1. Mg₂Rh₂Ge (magnesium rhodium germanide) (P4/mbm, tetragonal): r²SCAN modulus of rigidity (G) 46.6 GPa, modulus of elasticity in tension 124 GPa, negative ratio of transverse to axial strain 0.33, density 6.58 g/cm3, bulk modulus (K) 115 GPa, universal elastic anisotropy index 1.2
2. Ni₄CuSi (nickel copper silicide) (C2/m, monoclinic): r²SCAN modulus of rigidity (G) 67.6 GPa, modulus of elasticity in tension 183 GPa, negative ratio of transverse to axial strain 0.36, density 8.49 g/cm3, bulk modulus (K) 211 GPa, universal elastic anisotropy index 4.2
3. Sr-Ir-Bi compound SrIr₄Bi₁₂ (Im3̄, cubic): r2SCAN+rVV10 modulus of rigidity (G) 40.0 GPa, modulus of elasticity in tension 104 GPa, negative ratio of transverse to axial strain 0.30, density 12 g/cm3, bulk modulus (K) 86.9 GPa, universal elastic anisotropy index 0.69
4. Ba-Mg compound Ba₄Mg₃ (I4/mmm, tetragonal): r²SCAN modulus of rigidity (G) 7.8 GPa, modulus of elasticity in tension 19.4 GPa, negative ratio of transverse to axial strain 0.25, density 3.19 g/cm3, bulk modulus (K) 12.9 GPa, universal elastic anisotropy index 0.46
5. Ta-Cu-Zn compound TaCuZn₂ (P4/mmm, tetragonal): r²SCAN modulus of rigidity (G) 71.5 GPa, modulus of elasticity in tension 185 GPa, negative ratio of transverse to axial strain 0.30, density 11.1 g/cm3, bulk modulus (K) 152 GPa, universal elastic anisotropy index 1.3
6. FeInAlF₆ (iron indium aluminum fluoride) (C2, monoclinic): r2SCAN+U modulus of rigidity (G) 10.2 GPa, modulus of elasticity in tension 28.2 GPa, negative ratio of transverse to axial strain 0.39, density 3.65 g/cm3, bulk modulus (K) 37.8 GPa, universal elastic anisotropy index 2.8
7. Y-Rh-Cu-Ga compound Y₂RhCuGa₄ (Amm2, orthorhombic): r²SCAN modulus of rigidity (G) 54.0 GPa, modulus of elasticity in tension 138 GPa, negative ratio of transverse to axial strain 0.28, density 7.26 g/cm3, bulk modulus (K) 101 GPa, universal elastic anisotropy index 0.70
8. V₄GeC₂P (P6̄m2, hexagonal): r²SCAN modulus of rigidity (G) 122 GPa, modulus of elasticity in tension 308 GPa, negative ratio of transverse to axial strain 0.26, density 6.04 g/cm3, bulk modulus (K) 213 GPa, universal elastic anisotropy index 0.56
9. Mn-Pd compound MnPd₄ (I4/m, tetragonal): r²SCAN modulus of rigidity (G) 53.8 GPa, modulus of elasticity in tension 146 GPa, negative ratio of transverse to axial strain 0.35, density 10.7 g/cm3, bulk modulus (K) 166 GPa, universal elastic anisotropy index 1.9
10. Ni-Pd-Al compound NiPdAl₂ (P4/mmm, tetragonal): r²SCAN modulus of rigidity (G) 71.0 GPa, modulus of elasticity in tension 187 GPa, negative ratio of transverse to axial strain 0.32, density 7.01 g/cm3, bulk modulus (K) 174 GPa, universal elastic anisotropy index 1.5
11. Ti-Ta-Ir-Pt compound TiTaIrPt (I4̄m2, tetragonal): r²SCAN modulus of rigidity (G) 102 GPa, modulus of elasticity in tension 270 GPa, negative ratio of transverse to axial strain 0.32, density 16.5 g/cm3, bulk modulus (K) 250 GPa, universal elastic anisotropy index 0.73
12. MnNi₅S (manganese nickel sulfide) (P4/mmm, tetragonal): r²SCAN modulus of rigidity (G) 78.9 GPa, modulus of elasticity in tension 206 GPa, negative ratio of transverse to axial strain 0.31, density 7.85 g/cm3, bulk modulus (K) 177 GPa, universal elastic anisotropy index 0.43
13. C₈H₂₆Br₆O₄S₄Te (P1̄, triclinic): r2SCAN+rVV10 modulus of rigidity (G) 5.5 GPa, modulus of elasticity in tension 14.2 GPa, negative ratio of transverse to axial strain 0.28, density 2.45 g/cm3, bulk modulus (K) 10.7 GPa, universal elastic anisotropy index 0.45
14. MgFeF₆ (magnesium iron fluoride) (P1̄, triclinic): r2SCAN+U modulus of rigidity (G) 30.0 GPa, modulus of elasticity in tension 66.7 GPa, negative ratio of transverse to axial strain 0.11, density 3.36 g/cm3, bulk modulus (K) 24.4 GPa, universal elastic anisotropy index 4.4
15. Ba-Ag-Au compound BaAg₂Au₂ (I4/mmm, tetragonal): r²SCAN modulus of rigidity (G) 14.8 GPa, modulus of elasticity in tension 41.3 GPa, negative ratio of transverse to axial strain 0.39, density 10.2 g/cm3, bulk modulus (K) 61.6 GPa, universal elastic anisotropy index 0.48
16. Sc₄SnGeC₂ (P6̄m2, hexagonal): r²SCAN modulus of rigidity (G) 73.7 GPa, modulus of elasticity in tension 179 GPa, negative ratio of transverse to axial strain 0.21, density 4.70 g/cm3, bulk modulus (K) 105 GPa, universal elastic anisotropy index 0.06
17. C₃₆H₃₆N₂Si₂ (P1̄, triclinic): r2SCAN+rVV10 modulus of rigidity (G) 3.7 GPa, modulus of elasticity in tension 10.0 GPa, negative ratio of transverse to axial strain 0.36, density 1.23 g/cm3, bulk modulus (K) 10.1 GPa, universal elastic anisotropy index 6.1
18. ordered Ba₀.₅Ca₁.₅Ge (Pmc2₁, orthorhombic): r²SCAN modulus of rigidity (G) 19.2 GPa, modulus of elasticity in tension 48.5 GPa, negative ratio of transverse to axial strain 0.27, density 3.62 g/cm3, bulk modulus (K) 34.2 GPa, universal elastic anisotropy index 0.28
19. Cr₂CoP₃ (chromium cobalt phosphide) (Pm, monoclinic): r²SCAN modulus of rigidity (G) 112 GPa, modulus of elasticity in tension 260 GPa, negative ratio of transverse to axial strain 0.16, density 5.72 g/cm3, bulk modulus (K) 120 GPa, universal elastic anisotropy index 0.49
20. MgRh₃Si₇ (magnesium rhodium silicide) (R3̄c, rhombohedral): r²SCAN modulus of rigidity (G) 73.5 GPa, modulus of elasticity in tension 191 GPa, negative ratio of transverse to axial strain 0.30, density 5.46 g/cm3, bulk modulus (K) 160 GPa, universal elastic anisotropy index 0.05
21. Ca-Ni-Sn compound Ca₂NiSn₂ (C2/m, monoclinic): r²SCAN modulus of rigidity (G) 31.3 GPa, modulus of elasticity in tension 79.2 GPa, negative ratio of transverse to axial strain 0.26, density 5.08 g/cm3, bulk modulus (K) 55.9 GPa, universal elastic anisotropy index 0.16
22. Y-Sc-Al compound YSc₃Al₈ (P3m1, trigonal): r²SCAN modulus of rigidity (G) 70.7 GPa, modulus of elasticity in tension 169 GPa, negative ratio of transverse to axial strain 0.19, density 3.28 g/cm3, bulk modulus (K) 91.5 GPa, universal elastic anisotropy index 0.05
23. Sc-Nb-Zn compound Sc₂NbZn₆ (P6/mmm, hexagonal): r²SCAN modulus of rigidity (G) 71.1 GPa, modulus of elasticity in tension 174 GPa, negative ratio of transverse to axial strain 0.22, density 6.51 g/cm3, bulk modulus (K) 104 GPa, universal elastic anisotropy index 0.15
24. Mg2Pd3Ag (Cmmm): r²SCAN modulus of rigidity (G) 41.8 GPa, modulus of elasticity in tension 112 GPa, negative ratio of transverse to axial strain 0.34, density 8.36 g/cm3, bulk modulus (K) 118 GPa, universal elastic anisotropy index 2.6